First-principles data

Ti(CH₃CH(CH₂)CH₃)I3* → TiI₃* + CH₃CH(CH₂)CH₃* on the Al-terminated γ-TiAl(110) surface / rev-vdW-DF2 / titanium-carbon distance in the activated complex (bond being broken): 3.10 Å / magnitude of the TS imaginary frequency with the slab atoms held fixed: 55 cm⁻¹ / q$_{Bader}$(ads) at the TS: -1.53 e / ZPE correction to E$_a$,fwd: -0.01 eV